Simulation summary

first-order saddle point on the gas-phase addition pathway from RuOF4 + H2S to Ru(OH)(SH)F4, singlet reaction channel by ωB97X-D3(BJ) (remark: spin-contaminated) → d(H–S) of the breaking bond 1.73 angstrom, breaking-bond H-S MBO 0.41, forming Ru–S bond length 2.45 angstrom, Mayer bond order of the forming Ru-S bond 0.94, forming H–O bond length 1.13 angstrom, Mayer bond order of the forming H-O bond 0.54